vdW-DF gives a (110) slab of tetragonal Ti3FeIr2 in P4/mmm (film thickness 10.3 Å) (remark: doubtful: it includes the strain energy of another functional's geometry) a specific surface energy of 2.19 J m-2. rMGGAC predicts that NbMoSe4 in Cm has a calculated electronic band gap of 0.00 eV. DFT-PBEsol predicts that Rh_{Ta}^0 (next to 8 Rh and 4 Ta) in tetragonal Ta3IrRh2 in P4/mmm (calculated in a cell of 24 atoms) has a N(E) within ~0.4 eV of E_F of 0.738 states/eV per atom. r2SCAN+D3(BJ) predicts that As_{S} (site 2 of 3) in orthorhombic Sr2ZnS3 in Pnma (1 of 24 replaced) (remark: doubtful: it includes the strain energy of another functional's geometry) has a substitution energy E_sub of 3.34 eV. hybrid DFT (HSE06) predicts that BaMn3As3 in P63/m has a total magnetic moment per atom of 1.35 μB/atom. BEEF-vdW gives a (100)-oriented film of Pt2Pd2Sn (thickness ≈ 9 Å, indexed as {100} in the underlying tetragonal cell, Ni substituted for the outermost Pd) a total magnetic moment per atom of 0.10 μB/atom. DFT (r2SCAN) predicts that Va_{F}^0 (site 1 of 2) in trigonal KBaVF6 in P3m1 (calculated in a cell of 27 atoms) has a total magnetic moment per cell of 7 μB and a maximum site-projected spin moment of 2.009 μB. DFT-PBEsol predicts that BaScTe3 in C2/m has a calculated electronic band gap of 0.94 eV. DFT-PBEsol gives V_{Ir}^0 in tetragonal MgTaIr2 in P4/mmm (supercell size: 32 atoms, reference: pure elements) an energy of formation of 2.13 eV. WC gives orthorhombic VPt3 in Pmmn a calculated electronic band gap of 0.00 eV. DFT-PBEsol predicts that trigonal CsScHgF6 in P312 has a formation enthalpy of -2.87 eV per atom. OFR2 gives Ta_{Pt}^0 (site 4 of 4) in tetragonal Ta2Pt9In in P4/mmm (calculated in a cell of 24 atoms) a N(E) within ~0.4 eV of E_F of 0.509 states/eV per atom.